Crystal  Space group  System  Theory  Substitution energy [eV]
TiWAl6  C2/m, monoclinic  gallium atom occupying an aluminum lattice site (next to 8 Al, 2 Ti and 2 W), 1/18 substitution  DFT (PBEsol)  0.01